We ran ωB97M-V//ωB97X-D3(BJ) on gaseous GaMe2(nPr) (name: dimethyl(propyl)gallium) and found that its vertical ionization energy is 9.05 eV. When gaseous In(iPr-fmd)2 (name: bis(N,N'-diisopropylformamidinato)indium) is calculated with B2GP-PLYP-D3(BJ)//ωB97X-D3(BJ) (remark: not checked against measurements), the vertical ionization energy is 6.22 eV, the adiabatic ionisation energy is 4.88 eV, the vertical first electron affinity is 0.88 eV, the AEA with rearrangement upon electron attachment is 1.94 eV and the vertical detachment energy of the isomerized anion is 3.02 eV. When gaseous AlMe2(CF3) (name: dimethyl(trifluoromethyl)aluminium) is calculated with ωB97M-V//ωB97X-D3(BJ), the vertical ionization energy is 10.64 eV and the adiabatic ionisation energy is 9.40 eV. We ran CCSD(T)//ωB97X-D3(BJ) on gaseous Ta(OMe) (name: methoxotantalum) (remark: not checked against measurements; spin-contaminated) and found that its vertical ionization energy is 6.70 eV, its vertical first electron affinity is 0.29 eV and its EA (adiabatic) is 0.32 eV.